{"compound": "MnFe", "space_group": "Pm-3m", "method": "DFT (LDA)", "DOS spin polarization near EF [%]": 45.38, "highest spin moment of any atom [μB]": 1.565}
{"compound": "(001) cubic NiO surface", "system": "4.2 Å film", "method": "DFT-PBE", "remark": "not the ground state", "DOS spin polarization near EF [%]": -21.05, "highest spin moment of any atom [μB]": 1.406}